Computed values

compound	space group	theory	remark	result
Hg6S2TeSe3	P1, No. 1	optB86b-vdW	doubtful: it includes the strain energy of another functional's geometry	alloy formation enthalpy from the Cc parent compounds Hg3SSe2 and Hg3STe2 2.651 meV per atom
Mo3Sb	Pm-3n, No. 223	HSE06	-	DOS within ~0.2 eV of E_F 0.524 states/eV per atom; G_Hill 116.6 GPa; E_Hill 302.9 GPa; elastic constant C11 447.9 GPa; elastic constant C12 152.2 GPa; elastic constant C44 99.43 GPa